{"compound": "Ba₃Ge₆O₉N₄", "space_group": "P3, No. 143", "method": "HSE", "computed E_g [eV]": 4.76}
{"compound": "BiCaBa", "space_group": "I4/mmm, No. 139", "method": "r2SCAN+rVV10", "cell volume per atom [Å^3/atom]": 38.9}